- monoclinic Ag2In2Se3S (Pm, No. 6), +1% axial strain in the [010] direction: DFT (r2SCAN) volume 27.5 Å³/atom
- orthorhombic BaCaMgTe3 (Cmcm, No. 63): DFT-PBEsol calculated E_g 1.34 eV